Calculated properties

Compound & System & Functional & Remark & (0/-) defect level below the bottom of the conduction band [eV] & (-/2-) defect level below the bottom of the conduction band [eV] & (0/-) defect level above the top of the valence band [eV] & (-/2-) defect level above the top of the valence band [eV] \\
\hline
O interstitial in low-density amorphous InGaZnO$_4$ (5.53 g/cm³) & at a site where it rests at charge 0 as a peroxide ion, with O bonded to Zn at 1.96 Å, In at 2.13 Å, and O bonded to In at 2.18 Å, In at 2.24 Å, In at 2.33 Å & HISS & a learned potential made the glass; not checked against measurements, and a related check on crystals missed; a single hole may be bound too weakly; one site in one model; includes a lasting rearrangement of the glass & 0.82 & 1.73 & 2.62 & 1.71 \\